Computed values

When NiAs-type BaO (space group P63/mmc) is calculated with DFT-HSE06, the calculated electronic band gap is 3.83 eV. As measured, BaO (rocksalt, Fm-3m) has a band gap of 4.0 eV.
We ran DFT-r2SCAN on GaAlNSb (space group P4̄m2) (remark: without LO-TO splitting) and found that its highest phonon wavenumber at q = 0 (without LO–TO splitting) is 814 cm⁻¹.
When Ti₂Ru (space group Cmcm) is calculated with DFT-PBEsol (remark: doubtful), the Drude ħω_p (rms average over x, y and z) is 4.220 eV.
When Si₄C₃Ge (space group I4̄2m) is calculated with DFT-r2SCAN, the V/N is 12.5 Å3/atom.